Computed values

compound, case, theory, remark, "Cu 2p3/2 BE (vs. EF, one-point calibration to experiment) [eV]", Cu 2p3/2 BE shift from the substrate signal [eV]
clean (111) surface of copper, "surface Cu atom (bonded to H and 9 Cu; level with the adsorbate-free surface's top heavy atom; one of 3 alike) beside the adsorbed product of the step NH3 → NH2* + H* (NH3 dissociates at a bond to H), surface coverage 1.14 nm⁻²", RPBE ΔSCF on r²SCAN+rVV10 geometries, the product may have lower forms, 932.71, -0.10